Calculated properties

When Cs₂MnF₄ [P2₁/m, no. 11] is calculated with GGA-PBE, the maximum on-site magnetic moment is 3.90 μ_B, the magnetisation μ_0M is 0.00 T and the E(lowest non-FM order) − E(FM) is 0.0 meV per magnetic atom.
When ZrTiGe [I4/mmm, no. 139] is calculated with r²SCAN, the maximum on-site magnetic moment is 0.76 μ_B, the magnetisation μ_0M is 0.00 T, the unsigned degree of spin polarisation at E_F is 0.0 % and the E(lowest non-FM order) − E(FM) is -9 meV per magnetic atom.